When the (110) surface of cubic BAs (space group F-43m) (5.1 Å film) is calculated with DFT (PBE), the average nearest-neighbour interatomic distance is 2.054 angstrom, the distance between the top and bottom atomic planes of the slab is 3.804 angstrom and the minimum interatomic distance is 2.041 angstrom.
When the (11-20) surface of Co2Ni3Cu2 (space group R3m, rhombohedral) (6.2 Å thin film) is calculated with DFT (PBE), the average nearest-neighbour interatomic distance is 2.404 angstrom, the distance between the top and bottom atomic planes of the slab is 5.034 angstrom and the minimum interatomic distance is 2.320 angstrom.
When the (010) surface of B33 ZrNi (space group Cmcm) (14.8 Å film) is calculated with DFT (r2SCAN), the average nearest-neighbour interatomic distance is 2.628 angstrom, the distance between the top and bottom atomic planes of the slab is 12.67 angstrom and the minimum interatomic distance is 2.587 angstrom.
We ran DFT (PBEsol) on the (010) surface of FeCoB2 (space group Pmc2_1, orthorhombic) (11.7 Å thin film) and found that its average nearest-neighbour interatomic distance is 1.926 angstrom, its distance between the top and bottom atomic planes of the slab is 10.64 angstrom and its minimum interatomic distance is 1.714 angstrom.
We ran DFT (PBE) on the (110) surface of palladium (space group Fm-3m, cubic) (11.1 Å thin film) and found that its average nearest-neighbour interatomic distance is 2.732 angstrom, its distance between the top and bottom atomic planes of the slab is 9.590 angstrom and its minimum interatomic distance is 2.711 angstrom.
We ran DFT (PBE) on the (10-10) surface of YAl2N3 (space group P-3m1) (5.4 Å film) and found that its average nearest-neighbour interatomic distance is 1.888 angstrom, its distance between the top and bottom atomic planes of the slab is 4.177 angstrom and its minimum interatomic distance is 1.830 angstrom.
We ran DFT (PBE) on the (100) surface of tetragonal hafnium oxide (3.6 Å thin film) and found that its average nearest-neighbour interatomic distance is 1.997 angstrom, its distance between the top and bottom atomic planes of the slab is 1.890 angstrom and its minimum interatomic distance is 1.997 angstrom.
When the (110) surface of zincblende hafnium carbide (3.5 Å thin film) is calculated with DFT (PBEsol), the average nearest-neighbour interatomic distance is 2.052 angstrom, the distance between the top and bottom atomic planes of the slab is 1.590 angstrom and the minimum interatomic distance is 2.052 angstrom.
When the (11-20) surface of ordered PbTe0.5S0.5 (space group R-3m, rhombohedral) (10.9 Å thin film) is calculated with DFT (r2SCAN), the average nearest-neighbour interatomic distance is 2.914 angstrom, the distance between the top and bottom atomic planes of the slab is 9.162 angstrom and the minimum interatomic distance is 2.797 angstrom.
We ran DFT (PBEsol) on the (11-20) surface of Al2CS (space group R3m) (8.5 Å film) and found that its average nearest-neighbour interatomic distance is 1.961 angstrom, its distance between the top and bottom atomic planes of the slab is 7.400 angstrom and its minimum interatomic distance is 1.713 angstrom.
When a sheet of 1T-HfSe2 (space group P-3m1) (3 layers) is calculated with PBE+D3(BJ), the average nearest-neighbour interatomic distance is 2.668 angstrom, the out-of-plane distance between the outermost atoms is 15.34 angstrom and the average layer spacing d_avg is 6.087 angstrom.
When the (010) surface of zirconia (space group Pca2_1, orthorhombic) (15.3 Å thin film) is calculated with DFT (PBE), the average nearest-neighbour interatomic distance is 2.077 angstrom, the distance between the top and bottom atomic planes of the slab is 14.50 angstrom and the minimum interatomic distance is 1.972 angstrom.
When a (11-20) film of CaAlSi (about 10 Å thick (on the ordered crystal's own axes), with Cd for the outermost Ca) is calculated with DFT (PBEsol), the average nearest-neighbour interatomic distance is 2.632 angstrom, the out-of-plane distance between the outermost atoms is 8.714 angstrom and the separation between a replacement atom and the closest atom in the rest of the thin film is 2.683 angstrom.
We ran DFT (PBEsol) on the (11-20) surface of ordered Hg0.4Zn0.6S0.8Se0.2 (space group R3m, rhombohedral) (7.9 Å thin film) and found that its average nearest-neighbour interatomic distance is 2.328 angstrom, its distance between the top and bottom atomic planes of the slab is 6.757 angstrom and its minimum interatomic distance is 2.233 angstrom.
When a 2D form of ordered InTe0.5Se0.5 (space group Cm, monoclinic) (2L) is calculated with r2SCAN+D3(BJ), the average nearest-neighbour interatomic distance is 2.710 angstrom, the out-of-plane distance between the outermost atoms is 14.48 angstrom and the average layer spacing d_avg is 8.781 angstrom.
When a 2D form of ordered Hf0.8Zr0.2Se2 (space group C2/m, monoclinic) (1L) is calculated with r2SCAN+D3(BJ), the average nearest-neighbour interatomic distance is 2.665 angstrom, the out-of-plane distance between the outermost atoms is 3.124 angstrom, the a is 3.770 angstrom and the unit-cell edge length b is 32.53 angstrom.
We ran DFT (PBEsol) on a 2D form of vanadium(III) chloride and found that its average nearest-neighbour interatomic distance is 2.355 angstrom, its out-of-plane distance between the outermost atoms is 2.703 angstrom, its a is 6.094 angstrom and its mean V–neighbor distance (6 nearest neighbors) is 2.355 angstrom.
When the (010) surface of LiB2C4 (space group Amm2, orthorhombic) (3.9 Å thin film) is calculated with DFT (PBEsol), the average nearest-neighbour interatomic distance is 1.511 angstrom, the distance between the top and bottom atomic planes of the slab is 2.370 angstrom and the minimum interatomic distance is 1.391 angstrom.
We ran DFT (PBE) on the (100) surface of TaV (space group P21/m) (8.3 Å film) and found that its average nearest-neighbour interatomic distance is 2.610 angstrom, its distance between the top and bottom atomic planes of the slab is 7.049 angstrom and its minimum interatomic distance is 2.562 angstrom.
When the (100) surface of BaZnPF (space group P4/nmm, tetragonal) (4.2 Å thin film) is calculated with DFT (PBE), the average nearest-neighbour interatomic distance is 2.478 angstrom, the distance between the top and bottom atomic planes of the slab is 2.386 angstrom and the minimum interatomic distance is 2.400 angstrom.
We ran DFT (r2SCAN) on the (010) surface of Pb4SnS5 (space group Immm, orthorhombic) (5.8 Å thin film) and found that its average nearest-neighbour interatomic distance is 2.635 angstrom, its distance between the top and bottom atomic planes of the slab is 2.988 angstrom and its minimum interatomic distance is 2.554 angstrom.
We ran DFT (PBEsol) on the (001) surface of naquite (iron monosilicide) (11.0 Å thin film) (remark: doubtful) and found that its average nearest-neighbour interatomic distance is 2.281 angstrom, its distance between the top and bottom atomic planes of the slab is 9.578 angstrom and its minimum interatomic distance is 2.263 angstrom.
We ran DFT (LDA) on the (11-20) surface of hexagonal magnesium diboride (7.6 Å thin film) and found that its average nearest-neighbour interatomic distance is 1.904 angstrom, its distance between the top and bottom atomic planes of the slab is 6.273 angstrom and its minimum interatomic distance is 1.568 angstrom.
We ran PBE+D3(BJ) on a 2D form of SnCuO2 (space group P4mm, tetragonal) (2L) and found that its average nearest-neighbour interatomic distance is 2.025 angstrom, its out-of-plane distance between the outermost atoms is 5.924 angstrom and its average layer spacing d_avg is 4.374 angstrom.
When a 2D form of HfSSe (space group Cm, monoclinic) (1L) is calculated with PBE+D3(BJ), the average nearest-neighbour interatomic distance is 2.576 angstrom, the out-of-plane distance between the outermost atoms is 3.281 angstrom, the a is 3.671 angstrom and the unit-cell edge length b is 19.03 angstrom.
When the (11-20) surface of CrMo3C2N2 (space group P-6m2, hexagonal) (5.6 Å thin film) is calculated with DFT (PBEsol) (remark: doubtful), the average nearest-neighbour interatomic distance is 2.003 angstrom, the distance between the top and bottom atomic planes of the slab is 4.153 angstrom and the minimum interatomic distance is 1.871 angstrom.
When the (101) surface of LaRu2P2 (space group I4/mmm) (3.8 Å film) is calculated with DFT (PBE), the average nearest-neighbour interatomic distance is 2.434 angstrom, the distance between the top and bottom atomic planes of the slab is 2.355 angstrom and the minimum interatomic distance is 2.285 angstrom.
We ran PBE+D3(BJ) on a 2D form of Cd2AsBr (space group R3m, rhombohedral) (3L) and found that its average nearest-neighbour interatomic distance is 2.645 angstrom, its out-of-plane distance between the outermost atoms is 18.15 angstrom and its average layer spacing d_avg is 7.138 angstrom.
When the (11-20) surface of AlCu (space group R-3m, rhombohedral) (5.5 Å thin film) is calculated with DFT (PBEsol), the average nearest-neighbour interatomic distance is 2.477 angstrom, the distance between the top and bottom atomic planes of the slab is 4.050 angstrom and the minimum interatomic distance is 2.438 angstrom.
When the (100) surface of beta-Li2SO4 (space group P21/c) (8.1 Å film) is calculated with DFT (PBE), the average nearest-neighbour interatomic distance is 1.614 angstrom, the distance between the top and bottom atomic planes of the slab is 6.485 angstrom and the minimum interatomic distance is 1.475 angstrom.
When a (110)-oriented film of AuGaAl (~11 Å thick, outermost Al replaced by In) is calculated with DFT (PBEsol), the average nearest-neighbour interatomic distance is 2.572 angstrom, the out-of-plane distance between the outermost atoms is 9.193 angstrom and the separation between a replacement atom and the closest atom in the rest of the thin film is 2.692 angstrom.
When the (110) surface of ordered Zr0.5Ti0.5O2 (space group Pmc2_1, orthorhombic) (10.7 Å thin film) is calculated with DFT (PBEsol), the average nearest-neighbour interatomic distance is 1.876 angstrom, the distance between the top and bottom atomic planes of the slab is 9.335 angstrom and the minimum interatomic distance is 1.788 angstrom.